First-principles data

[r2SCAN ΔSCF on r2SCAN+rVV10 geometries] monoclinic HfO2(-111) hydroxylated to 2.3 bridged and 2.3 terminal OH groups/nm², surface Hf atom (bonded to 6 O, and to Cl of the adsorbate; 1.6 Å below the adsorbate-free surface's top heavy atom; one of 3 alike) beside intact adsorbed ZrCl4, coverage 0.76 per nm² (remark: its lab check passed, but had no case like this; at best metastable, as a reacted form is lower; a bond of the surface opens; less sure for a transition metal in a compound): hafnium 4f7/2 core-electron binding energy shift (ΔCEBE) from the same level in the substrate = 0.19 eV, initial-state term of ΔEB(Hf 4f7/2) relative to the substrate line = 0.18 eV, final-state component of the Hf 4f7/2 CLS (referenced to the substrate line) = 0.01 eV